crystal, space group, system, theory, remark, N↑ − N↓ in the atom's Voronoi cell [electrons]
o-hafnium oxide, "Pca2_1, #29", "Sc_Hf–Si_Hf, charge 0, spin 1/2, about C1 symmetry, nucleus: Hf with 7 O at 2.03 to 2.29 Å, 4.77 Å from the atom with the most spin", DD-PBE0 on HSE06 geometries, "a lower, rearranged state exists; the electron may be partly the host's own", 0.000
3C-silicon carbide, -, "Ag_Si center, 3C polytype, charge +1, spin 1, about C3v symmetry, nucleus: Ag with 4 C at 2.13 to 2.14 Å, part of the defect, 2.13 Å from the atom with the most spin", PBEsol on HSE06 geometries, -, 0.284